DFT results

Task: estimate the rev-vdW-DF2 result for a two-dimensional crystal of CrNbSe$_{4}$ (Pmn2$_{1}$) (1 monolayer).
Answer: average nearest-neighbor distance 2.513 Å, thickness d from the bottommost to the topmost atom 3.263 Å, lattice constant a 3.462 Å and b lattice parameter 5.890 Å

Task: estimate the PBEsol result for a thin (001)-oriented layer of HfC (approximately 14 Å thick, with Ti on the outermost Hf sites).
Answer: average nearest-neighbor distance 2.204 Å, thickness d from the bottommost to the topmost atom 11.39 Å and first-neighbor distance from a substitutional site to the film's host atoms 2.069 Å

Q: What does PBE give for a (001)-oriented surface of TiPtSi (Pnma) (thickness t = 14.8 Å)?
A: The average nearest-neighbor distance is 2.487 Å, the z$_{max}$ − z$_{min}$ of the slab's atomic positions is 13.30 Å and the smallest interatomic separation is 2.389 Å.

Task: estimate the PBE result for a (111)-oriented surface of LaIn$_{3}$ (Pm$\bar{3}$m) (thickness t = 13.9 Å).
Answer: average nearest-neighbor distance 3.313 Å, z$_{max}$ − z$_{min}$ of the slab's atomic positions 11.13 Å and smallest interatomic separation 3.213 Å

Task: estimate the PBEsol result for a (11$\bar{2}$0)-oriented surface of CuGaSSe (P3m1) (thickness t = 3.9 Å).
Answer: average nearest-neighbor distance 2.276 Å, z$_{max}$ − z$_{min}$ of the slab's atomic positions 2.787 Å and smallest interatomic separation 2.263 Å

Task: estimate the PBE result for a (10-10) film of Ru (about 12 Å thick, with Co for the outermost Ru).
Answer: average nearest-neighbor distance 2.596 Å, thickness d from the bottommost to the topmost atom 9.732 Å and first-neighbor distance from a substitutional site to the film's host atoms 2.530 Å

Task: estimate the PBEsol result for a (11$\bar{2}$0)-oriented surface of SrMg$_{2}$CO (P3m1) (thickness t = 3.7 Å).
Answer: average nearest-neighbor distance 2.126 Å, z$_{max}$ − z$_{min}$ of the slab's atomic positions 1.890 Å and smallest interatomic separation 1.951 Å

Task: estimate the PBE result for BaSrZr$_{2}$O$_{6}$ (I$\bar{4}$2m) (remark: doubtful).
Answer: average nearest-neighbor distance 2.236 Å and lattice parameter c 8.453 Å

Q: What does PBEsol give for a (010)-oriented surface of Sn$_{4}$GeS$_{3}$Te$_{2}$ (R3m) (thickness t = 6.2 Å)?
A: The average nearest-neighbor distance is 2.616 Å, the z$_{max}$ − z$_{min}$ of the slab's atomic positions is 4.302 Å and the smallest interatomic separation is 2.436 Å.

Q: What does PBEsol give for a (001)-oriented surface of ZrGe$_{2}$ (Cmcm) (thickness t = 7.5 Å)?
A: The average nearest-neighbor distance is 2.620 Å, the z$_{max}$ − z$_{min}$ of the slab's atomic positions is 5.832 Å and the smallest interatomic separation is 2.537 Å.

Q: What does r²SCAN+rVV10 give for a two-dimensional crystal of AlGa$_{2}$N$_{3}$ (Fmm2) (1 monolayer)?
A: The average nearest-neighbor distance is 1.804 Å, the thickness d from the bottommost to the topmost atom is 0.000 Å and the lattice constant a is 5.463 Å.

Q: What does PBEsol give for the (100) surface of NaFeAs (P4/nmm) (9.7 Å film) (remark: doubtful)?
A: The average nearest-neighbor distance is 2.499 Å, the z$_{max}$ − z$_{min}$ of the slab's atomic positions is 8.612 Å and the smallest interatomic separation is 2.253 Å.

Task: estimate the LDA result for a thin (100)-oriented layer of PtZnAl$_{4}$ (approximately 9 Å thick, with Ga on the outermost Al sites).
Answer: average nearest-neighbor distance 2.507 Å, thickness d from the bottommost to the topmost atom 7.317 Å and first-neighbor distance from a substitutional site to the film's host atoms 2.488 Å

Q: What does PBEsol give for the (001) surface of wolframite-type ScTaO4 (P2/c) (10.2 Å film)?
A: The average nearest-neighbor distance is 1.929 Å, the z$_{max}$ − z$_{min}$ of the slab's atomic positions is 9.336 Å and the smallest interatomic separation is 1.839 Å.

Task: estimate the PBE result for a (110)-oriented surface of HfCoSi (F$\bar{4}$3m) (thickness t = 4.1 Å).
Answer: average nearest-neighbor distance 2.301 Å, z$_{max}$ − z$_{min}$ of the slab's atomic positions 2.254 Å and smallest interatomic separation 2.279 Å

Q: What does r²SCAN give for a (001)-oriented surface of PaC$_{2}$ (I4/mmm) (thickness t = 12.2 Å)?
A: The average nearest-neighbor distance is 1.677 Å, the z$_{max}$ − z$_{min}$ of the slab's atomic positions is 10.43 Å and the smallest interatomic separation is 1.356 Å.

Q: What does PBEsol give for a (100)-oriented surface of α-CeIr$_{2}$Si$_{2}$ (thickness t = 6.1 Å)?
A: The average nearest-neighbor distance is 2.503 Å, the z$_{max}$ − z$_{min}$ of the slab's atomic positions is 4.314 Å and the smallest interatomic separation is 2.328 Å.

Task: estimate the PBEsol result for a (100)-oriented surface of Cu$_{2}$TlTe$_{2}$ (I4/mmm) (thickness t = 5.9 Å).
Answer: average nearest-neighbor distance 2.669 Å, z$_{max}$ − z$_{min}$ of the slab's atomic positions 4.419 Å and smallest interatomic separation 2.419 Å

Q: What does PBE give for a (010)-oriented surface of TaNbO$_{5}$ (P2$_{1}$/m) (thickness t = 7.7 Å)?
A: The average nearest-neighbor distance is 1.868 Å, the z$_{max}$ − z$_{min}$ of the slab's atomic positions is 6.314 Å and the smallest interatomic separation is 1.818 Å.

Q: What does PBE give for the (10-10) surface of VMoN2 (P63/mmc) (7.3 Å film)?
A: The average nearest-neighbor distance is 2.047 Å, the z$_{max}$ − z$_{min}$ of the slab's atomic positions is 6.231 Å and the smallest interatomic separation is 1.989 Å.

Task: estimate the PBEsol result for a thin (10$\bar{1}$0)-oriented layer of SnCu (approximately 7 Å thick, with Al on the outermost Sn sites).
Answer: average nearest-neighbor distance 2.475 Å, thickness d from the bottommost to the topmost atom 4.423 Å and first-neighbor distance from a substitutional site to the film's host atoms 2.442 Å

Q: What does PBEsol give for the (010) surface of Hf2SiSn (P21/m) (3.9 Å film)?
A: The average nearest-neighbor distance is 2.714 Å, the z$_{max}$ − z$_{min}$ of the slab's atomic positions is 2.716 Å and the smallest interatomic separation is 2.447 Å.

Q: What does PBEsol give for the (11-20) surface of InGa4P3As2 (R3m) (4.0 Å film)?
A: The average nearest-neighbor distance is 2.339 Å, the z$_{max}$ − z$_{min}$ of the slab's atomic positions is 2.700 Å and the smallest interatomic separation is 2.284 Å.

Q: What does PBE give for a (010)-oriented surface of Hf$_{2}$WTiC$_{4}$ (C2/m) (thickness t = 6.4 Å)?
A: The average nearest-neighbor distance is 2.078 Å, the z$_{max}$ − z$_{min}$ of the slab's atomic positions is 4.767 Å and the smallest interatomic separation is 1.993 Å.

Q: What does PBEsol give for a two-dimensional crystal of Ta$_{2}$NbVTeSe$_{7}$?
A: The average nearest-neighbor distance is 2.552 Å, the thickness d from the bottommost to the topmost atom is 3.531 Å, the lattice constant a is 6.858 Å, the b lattice parameter is 11.90 Å, the average nearest-neighbor distance around Nb (CN = 6) is 2.581 Å and the average nearest-neighbor distance around V (CN = 6) is 2.544 Å.

Q: What does PBEsol give for a (010)-oriented surface of HfSnS$_{4}$ (Pc) (thickness t = 18.9 Å)?
A: The average nearest-neighbor distance is 2.508 Å, the z$_{max}$ − z$_{min}$ of the slab's atomic positions is 18.21 Å and the smallest interatomic separation is 2.431 Å.

Q: What does PBEsol give for a (100)-oriented surface of orthorhombic NiGe (thickness t = 8.0 Å)?
A: The average nearest-neighbor distance is 2.347 Å, the z$_{max}$ − z$_{min}$ of the slab's atomic positions is 7.196 Å and the smallest interatomic separation is 2.308 Å.

Task: estimate the rev-vdW-DF2 result for a two-dimensional crystal of GeSb$_{2}$Se$_{2}$Te$_{2}$ (R3m) (2-layer-thick film).
Answer: average nearest-neighbor distance 2.872 Å, thickness d from the bottommost to the topmost atom 24.13 Å and mean spacing of neighbouring layers 13.42 Å

Q: What does PBEsol give for a (010) film of TiVS2 (about 12 Å thick (on the ordered crystal's own axes), with Zr for the outermost Ti)?
A: The average nearest-neighbor distance is 2.355 Å, the thickness d from the bottommost to the topmost atom is 10.96 Å and the first-neighbor distance from a substitutional site to the film's host atoms is 2.392 Å.

Task: estimate the r²SCAN result for a (11$\bar{2}$0)-oriented surface of CoNiSi$_{4}$ (R$\bar{3}$m) (thickness t = 7.5 Å).
Answer: average nearest-neighbor distance 2.298 Å, z$_{max}$ − z$_{min}$ of the slab's atomic positions 5.761 Å and smallest interatomic separation 2.270 Å

Q: What does PBE give for the (100) surface of IrO2 (P42/mnm) (4.5 Å film)?
A: The average nearest-neighbor distance is 1.958 Å, the z$_{max}$ − z$_{min}$ of the slab's atomic positions is 4.092 Å and the smallest interatomic separation is 1.957 Å.

Q: What does PBEsol give for a (100)-oriented surface of PbBr$_{2}$ (P4$_{2}$/mnm) (thickness t = 7.0 Å)?
A: The average nearest-neighbor distance is 2.835 Å, the z$_{max}$ − z$_{min}$ of the slab's atomic positions is 5.418 Å and the smallest interatomic separation is 2.801 Å.